monoclinic K2Ba5Nb8O26 (C2/m) was studied in r2SCAN, where its mass density equals 4.93 g/cm³, its energy relative to the most stable decomposition products equals 47 meV/atom and its cohesive energy equals 6.37 eV per atom.
Within r2SCAN, Zr2CN (R-3m) is found to have a mass density of 6.88 g/cm³, an energy relative to the most stable decomposition products of 8 meV/atom, a cohesive energy of 7.47 eV per atom and a N(EF) of 0.25 per eV per atom.
orthorhombic Cs2WO4 (Fmm2) was studied in r²SCAN+rVV10, where its mass density equals 5.40 g/cm³, its energy relative to the most stable decomposition products equals 60 meV/atom and its cohesive energy equals 5.39 eV per atom.
triclinic CdZn3Sn4N8 (P1) was studied in r²SCAN+rVV10, where its mass density equals 6.69 g/cm³, its energy relative to the most stable decomposition products equals 30 meV/atom and its cohesive energy equals 3.73 eV per atom.
Within r2SCAN, tetragonal ThAl4C4 (I4/m) is found to have a mass density of 5.73 g/cm³, an energy relative to the most stable decomposition products of -29 meV/atom and a cohesive energy of 5.98 eV per atom.
monoclinic RbMo5O8 (C2/m) was studied in r²SCAN+U, where its mass density equals 6.02 g/cm³ and its energy relative to the most stable decomposition products equals 53 meV/atom.
triclinic HfZnGa11As13 (P1) was studied in r²SCAN+rVV10, where its mass density equals 5.54 g/cm³, its energy relative to the most stable decomposition products equals 63 meV/atom and its cohesive energy equals 3.55 eV per atom.
Within r²SCAN+U, CoHfO3 (R-3) is found to have a mass density of 8.20 g/cm³ and an energy relative to the most stable decomposition products of 82 meV/atom.
Within r2SCAN, rhombohedral MgWSiN4 (R3) is found to have a mass density of 5.21 g/cm³, an energy relative to the most stable decomposition products of 113 meV/atom and a cohesive energy of 5.72 eV per atom.
Within r2SCAN, ScAlP2 (P3m1) is found to have a mass density of 2.75 g/cm³, an energy relative to the most stable decomposition products of 237 meV/atom and a cohesive energy of 4.58 eV per atom.
Within r2SCAN, orthorhombic CuPdVO6 (P21212) is found to have a mass density of 5.87 g/cm³, a cohesive energy of 4.51 eV per atom and a N(EF) of 0.168 per eV per atom.
triclinic FrRb11(OCN)11(SCN) (P1) was studied in r²SCANh, where its mass density equals 3.07 g/cm³.
monoclinic Gd8AgGa7O24 (P21/c) was studied in r2SCAN, where its mass density equals 8.08 g/cm³, its energy relative to the most stable decomposition products equals 56 meV/atom and its cohesive energy equals 5.86 eV per atom.
glaserite-type Tl2MoO4 (P-3m1) was studied in r2SCAN, where its mass density equals 6.83 g/cm³, its energy relative to the most stable decomposition products equals 9 meV/atom and its cohesive energy equals 4.69 eV per atom.
orthorhombic Cu2GeTe2S (Imm2) was studied in r2SCAN, where its mass density equals 5.67 g/cm³, its energy relative to the most stable decomposition products equals 57 meV/atom, its cohesive energy equals 3.36 eV per atom and its N(EF) equals 0.22 per eV per atom.
tetragonal RbLi4AsI2 (P4/mmm) was studied in r²SCAN+rVV10, where its mass density equals 3.51 g/cm³, its energy relative to the most stable decomposition products equals 21 meV/atom and its cohesive energy equals 2.82 eV per atom.